Simulation summary

1. K2NaCrH6 (space group Fm-3m): PBEsol (remark: without LO-TO splitting) maximum zone-center phonon frequency (no LO-TO splitting) 1577 cm^-1
2. PtTa₅ (space group C2/m): MACE-MPA-0 (machine-learned potential) (remark: without LO-TO splitting) maximum zone-center phonon frequency (no LO-TO splitting) 156 cm^-1
3. Cu₂Pt₃ (space group P4/m): MEAM (force field) (remark: without LO-TO splitting) maximum zone-center phonon frequency (no LO-TO splitting) 187 cm^-1
4. AsCuFSr (space group P4/nmm): PET-MAD-S 1.6 (machine-learned potential) (remark: without LO-TO splitting) maximum zone-center phonon frequency (no LO-TO splitting) 314 cm^-1
5. AsPSr₂Zn (space group P2₁/m): PET-MAD-S 1.6 (machine-learned potential) (remark: without LO-TO splitting) maximum zone-center phonon frequency (no LO-TO splitting) 367 cm^-1
6. CMoW (space group Pca2₁): PET-MAD-S 1.6 (machine-learned potential) (remark: without LO-TO splitting) maximum zone-center phonon frequency (no LO-TO splitting) 689 cm^-1
7. Fr₂Se (space group Fm3̄m): PBEsol (remark: without LO-TO splitting) maximum zone-center phonon frequency (no LO-TO splitting) 87 cm^-1
8. Au₃Ca₂Sr (space group P4/mmm): PBEsol (remark: without LO-TO splitting) maximum zone-center phonon frequency (no LO-TO splitting) 200 cm^-1